1. silicon carbide, Si-vacancy-assisted migration of Si-site As, 3C, singly positive: RPA+ on HSE06's orbitals (remark: In r2SCAN the search met a form with two or more host atoms on other elements' sites, 2.7 eV under the path's top; The program warned of excitonic_instability at the lowest form or on the highest hop, so an electronic state may not be the lowest; At the highest saddle the closed shell isn't the lowest electronic state; If the spin changes on the way, to 2 unpaired electrons, the barrier in r2SCAN could be as low as 5.59 eV; If the spin changes on the way, to 2 unpaired electrons, the barrier in HSE06 could be as low as 6.25 eV; The program warned of gap_may_close; this method missed its lab check) three-dimensional diffusion barrier 6.61 eV
2. indium phosphide, migration of the C interstitial, zinc-blende, doubly positive: r²SCAN three-dimensional diffusion barrier 1.17 eV
3. Pm3SmO6 [R-3], O migration by the vacancy mechanism, charge: -2, path: the easiest: HSE06 on a learned potential's paths barrier height for migration 0.97 eV
4. alumina, migration of the Fe interstitial, θ-phase, singly positive, unpaired electrons: 3: r²SCAN (remark: this method missed its lab check) migration energy along the [0 1 0] direction 0.24 eV
5. yttrium oxyfluoride [R3̄m], migration of the As interstitial, rhombohedral, singly negative: r²SCAN (remark: The lowest form's or the saddle's largest moves, in the smaller cell and then in HSE06, add up to over 0.8 Å, so HSE06's value is less sure) three-dimensional migration energy 1.00 eV
6. germanium dioxide [P3₁21], migration of the B interstitial, α-quartz, triply positive: r²SCAN (remark: r2SCAN's barrier changed by +0.32 eV from the smaller supercell to the larger, so it may not be converged in the cell's size) migration energy along [0 0 1] 0.91 eV, upper bound on the 3D migration barrier 1.19 eV
7. lithium tantalate [R3c], migration of the B interstitial, rhombohedral, triply positive: HSE06 migration energy along [1 2 1̄] 1.21 eV
8. molybdenum disulfide [P6₃/mmc], migration of the Ta interstitial, bulk 2H, net charge 0, unpaired electrons: 5: r²SCAN (remark: In r2SCAN a form with the displaced host atom further from the guest, or the host further rearranged, lies up to 0.6 eV below the lowest compact form; If the spin changes on the way, to 1 unpaired electrons, the barrier in r2SCAN could be as low as 1.76 eV; If the spin changes on the way, to 3 unpaired electrons, the barrier in r2SCAN could be as low as 1.78 eV) E_mig within the (0 0 1) plane 2.37 eV, upper bound on the 3D migration barrier 3.39 eV